* MgAlInHfO₆ (space group R3): r2SCAN+rVV10 V/N 10.9 Å³ per atom
* Hf₃Ru₄Zn (space group R3̄m), (0001) plane strained biaxially by +2%: SevenNet-0 (machine-learned potential) V/N 16.6 Å³ per atom
* Ag2HgSnS2Se2 (space group P1), P1 order with 50% unlike pairs: DFT (r2SCAN) V/N 26.5 Å³ per atom
* CsPtO₆I (space group P312): TM V/N 17.7 Å³ per atom
* Mn2FeGa (space group P4/mmm): MS2 V/N 11.9 Å³ per atom
* ZrNbO₄ (space group I4̄m2): SevenNet-l3i5 (machine-learned potential) V/N 14.3 Å³ per atom
* CrPt₅P (space group P4/mmm), ferromagnetic order: DFT (r2SCAN) V/N 15.1 Å³ per atom
* Rb₃NiH₆ (space group Fm3̄m): hybrid DFT (HSE06) V/N 16.5 Å³ per atom
* BaBF₅ (space group Pmn2₁), (001) plane strained biaxially by +0.5%: PET-OMat-S+D3(BJ) (machine-learned potential) V/N 14.1 Å³ per atom
* Cr₂CoGe (space group P4/mmm): hybrid DFT (HSE06) V/N 11.4 Å³ per atom
* Cd2Hg2SeTe3 (space group P3m1): DFT (PBEsol) V/N 32.8 Å³ per atom
* FePdAs (space group P4/nmm): rVV10 V/N 14.6 Å³ per atom